r2SCAN gives Ca3Tl (#225) a unscreened plasma energy of free electrons of 3.31 eV, a lowest plasmon of 9.87 eV, a plasmonic quality −ε1/ε2 at 633 nm of 0.64, a sunlight absorbed by an opaque piece of 37 %, a daylight through a 10 nm film of 28 % and a mean interband ε2 from 800 to 2500 nm of 31. r2SCAN predicts that IrZn4Ga (C2/c) has a unscreened plasma energy of free electrons of 2.81 eV, a least unscreened plasma energy over polarisations of 2.57 eV, a lowest plasmon of 14.92 eV, a sunlight absorbed by an opaque piece of 43 %, a daylight through a 10 nm film of 16 % and a width of hyperbolic range of 0.00 eV. r2SCAN gives ScCu6Al (#200) a unscreened plasma energy of free electrons of 4.20 eV, a lowest plasmon of 13.44 eV, a sunlight absorbed by an opaque piece of 43 %, a daylight through a 10 nm film of 18 % and a mean interband ε2 from 800 to 2500 nm of 23. r2SCAN gives BaAu2Zn2 (#129) a unscreened plasma energy of free electrons of 4.60 eV, a least unscreened plasma energy over polarisations of 3.68 eV, a lowest plasmon of 7.89 eV, a plasmonic quality −ε1/ε2 at 633 nm of 0.61, a sunlight absorbed by an opaque piece of 33 % and a daylight through a 10 nm film of 27 %. r2SCAN predicts that Ti2RuPd (#123) has a unscreened plasma energy of free electrons of 5.19 eV, a least unscreened plasma energy over polarisations of 5.12 eV, a lowest plasmon of 10.94 eV, a sunlight absorbed by an opaque piece of 44 %, a daylight through a 10 nm film of 21 % and a width of hyperbolic range of 0.00 eV. r2SCAN predicts that CrAl3 (I4/mmm) has a unscreened plasma energy of free electrons of 4.32 eV, a least unscreened plasma energy over polarisations of 3.14 eV, a lowest plasmon of 17.17 eV, a sunlight absorbed by an opaque piece of 42 %, a daylight through a 10 nm film of 16 % and a width of hyperbolic range of 0.00 eV. r2SCAN gives alpha-CeAl3 a unscreened plasma energy of free electrons of 2.75 eV, a least unscreened plasma energy over polarisations of 2.02 eV, a lowest plasmon of 13.79 eV, a plasmonic quality −ε1/ε2 at 633 nm of 0.17, a sunlight absorbed by an opaque piece of 40 % and a daylight through a 10 nm film of 21 %. Experimentally, CeAl3 (phase not stated) has a plasma energy of 4 eV (10 K, Drude, unrenormalised, above coherence temperature, optical conductivity). r2SCAN predicts that BaIr3Ga2 (#191) has a unscreened plasma energy of free electrons of 5.64 eV, a least unscreened plasma energy over polarisations of 4.04 eV, a lowest plasmon of 12.52 eV, a plasmonic quality −ε1/ε2 at 633 nm of 0.75, a sunlight absorbed by an opaque piece of 34 % and a daylight through a 10 nm film of 36 %.